Formula; Symmetry; System; Method; Remark; Result
Zn(NH3)CO3; Pna2_1, no. 33; N monovacancy; r²SCAN+rVV10 with HSE06 band edges; -; "N_unpaired (q = +1) 0.00; N_unpaired (q = 0) 1"
AgLa3SiS7; P6_3, no. 173; Zr incorporated on the La sublattice; r²SCAN with HSE06 band edges; further charges may be stable; "N_unpaired (q = +1) 0.00; N_unpaired (q = 0) 1"
barium zincate (BaZnO2); P3_121, no. 152; Mn incorporated on the Zn sublattice; r²SCAN with HSE06 band edges; -; "N_unpaired (q = +3) 2; N_unpaired (q = +2) 3; N_unpaired (q = +1) 4; N_unpaired (q = 0) 5"
zirconium molybdate (ZrMo2O8); C2/m, no. 12; H in an interstitial position; r²SCAN+rVV10 with HSE06 band edges; further charges may be stable; "N_unpaired (q = +1) 0.00; N_unpaired (q = 0) 1"
Na3OCl; Pm-3m; Se on Cl's site; r²SCAN with HSE06 band edges; further charges may be stable; "N_unpaired (q = 0) 1; N_unpaired (q = -1) 0.00"
Nb2Li8O9; P-1, no. 2; Li-on-Nb antisite, Wyckoff 2i, at 0.14 0.12 0.86 in direct coordinates; r²SCAN with HSE06 band edges; further charges may be stable; "N_unpaired (q = +1) 1; N_unpaired (q = 0) 0.00; N_unpaired (q = -1) 1; N_unpaired (q = -3) 1; N_unpaired (q = -4) 0.00"
HfCa6O8; Fm-3m, no. 225; Nb incorporated on the Hf sublattice; r²SCAN with HSE06 band edges; -; "N_unpaired (q = +1) 0.00; N_unpaired (q = 0) 1; N_unpaired (q = -1) 2; N_unpaired (q = -2) 3"
orthorhombic silicon phosphide; -; C incorporated on the P sublattice, at (0, 0.11, 0.35), Wyckoff 4a; r²SCAN+rVV10 with HSE06 band edges; -; "N_unpaired (q = 0) 1; N_unpaired (q = -1) 0.00"
AgBaP3O9; P2_12_12_1, no. 19; Sr incorporated on the Ag sublattice; r²SCAN with HSE06 band edges; further charges may be stable; "N_unpaired (q = +1) 0.00; N_unpaired (q = 0) 1"
PdGeSeS2; C2/m, no. 12; F incorporated on the S sublattice, Wyckoff 4i, at 0.13 0 0.96 in direct coordinates; r²SCAN+rVV10 with HSE06 band edges; -; "N_unpaired (q = +1) 0.00; N_unpaired (q = 0) 1; N_unpaired (q = -1) 0.00"
Ni3Ta2S8; Pbam, no. 55; Cl incorporated on the S sublattice, 4h site at (0.08, 0.36, 0.5); r²SCAN with HSE06 band edges; further charges may be stable; "N_unpaired (q = +1) 0.00; N_unpaired (q = 0) 1"
kyanite-type Al2GeO5; -; O interstitial; r²SCAN with HSE06 band edges; -; "N_unpaired (q = +2) 2; N_unpaired (q = +1) 1; N_unpaired (q = 0) 0.00; N_unpaired (q = -2) 0.00"